SnZrF6, nanosheet, -0.5% biaxial strain in its plane by PBEsol → ionization energy 6.97 eV
CoNiAl2 (P4/mmm), +3% biaxial strain in the (001) plane by r2SCAN+rVV10 → DOS within ~0.2 eV of EF 0.349 states/eV per atom, average Fermi velocity 6.457 10⁵ m/s, spin polarisation in the vicinity of the Fermi level 26.30 %, max. atomic spin moment ms 0.763 Bohr magnetons